First-principles data

With ωB97M-V//ωB97X-D3(BJ), we obtain for the breakup of free CH$_{2}$(SiCl$_{3}$)$_{2}$⁺ into the SiCl$_{3}$⁺ fragment ion and its neutral partner SiCl$_{3}$CH$_{2}$ (parent molecule: bis(trichlorosilyl)methane) (remark: not checked against measurements) a dissociation energy (T = 0 K) of 1.19 eV.
Calculations on the transition state of the gas-phase silylation Si(CH3)3(N(CH3)2) + Si2H6 → CH3N(CH3)Si(CH3)2SiH3 + SiH3CH3 (singlet path) with ωB97X-D3(BJ) yield an interatomic distance R(Si-C) of the cleaving bond of 2.19 Å, a Si-C Mayer bond order (breaking bond) of 0.49, a d(Si–Si) of the breaking bond of 2.59 Å, a Mayer BO (Si-Si, breaking) of 0.56, a forming Si–Si bond length of 2.88 Å and a Si-Si Mayer bond order (forming bond) of 0.36.
With LAK on r²SCAN geometries, we obtain for a Zn atom (neighbours O at 1.91, 1.92, 2.06 and 2.29 Å; nearest metal Ga at 2.95 Å; 4.7 Å from the defect) at an O vacancy (charge +1; the missing O was bonded to 1 Ga and 3 Zn; nearest metals Ga at 1.8 Å, Zn at 1.9 Å, Zn at 2.3 Å, Zn at 2.7 Å and Zn at 3.0 Å) in amorphous InGaZnO_x (In/Ga/Zn molar ratio 1/3/6) (remark: a learned potential made the glass; this form is never the stable one in HSE06) a s-channel spin population in the atom's projector augmented-wave sphere of 0.003 electrons, an on-site p spin magnetisation within the PAW radius of 0.002 electrons and a d-orbital spin population in the atom's PAW sphere of 0.001 electrons.
With B3LYP-D4/C-PCM, we obtain for Nb-O bond breaking by F⁻(aq) in Nb2O5 modeled as a NbO(OH)2-ONbO(OH)2 cluster (3 added explicit waters, c(etchant) = 1 mol/L, via initial addition of the new group to the metal) (remark: this method missed its lab check; the metal has fewer neighbors than in many solids, so may react far more easily than its film; the metal may hold too few waters; ωB97M-V's barriers on metals are below measured ones; forms with a further bridge, which can be much lower, were left out) a free energy difference at 25 °C between the two points that fix the ωB97M-V barrier (upper minus lower) of 49.8 kJ/mol.
Calculations on the gas-phase reaction TiCp2Cl2 + H2O → TiCp2Cl(OH) + HCl with PBE0-D3(BJ) (remark: not checked against measurements; the barrier from the reactants' complex may be much higher) yield a one-step barrier height in enthalpy at 298 K with respect to the free reactants of 87.0 kJ/mol and an entropy change from separated reactants to the transition state of one step (298 K, 1 bar) of -160 J/(mol K).
With r²SCAN-D4//ωB97X-D3(BJ), we obtain for the gas-phase dissociative ionization e⁻ + Hnacnac → CH3NC(CH3)CHC(CH3)NH⁺ (rearranged) + CH3 + 2 e⁻ (parent molecule: N,N'-dimethyl-2,4-pentanediimine (enamine)) a reaction threshold energy from thermochemistry at 0 K of 7.66 eV.
With r²SCAN+rVV10, we obtain for SiH$_{2}$Cl$_{2}$/Si(100)-(2×1)-Cl (one Cl bonded to each dimer atom) (coverage 0.85 per nm², intact) a shortest adsorbate-surface Si(ads)···Cl(surf) contact (non-bonded) of 3.71 Å, a largest Si-Cl bond length change, adsorbed minus free molecule of 0.004 Å and a largest Si-H bond length change, adsorbed minus free molecule of -0.001 Å.
Calculations on the gas-phase reaction CH3C(O)OH + Si(OCH3)(OSiH3)3 → Si(OH)(OSiH3)3 + CH3OC(CH3)O (second reactant: a molecular model of a methoxy group; surface modeled: silica) with CCSD(T)//ωB97X-D3(BJ) (remark: not checked against measurements) yield an enthalpy of reaction at 298 K of -13.5 kJ/mol.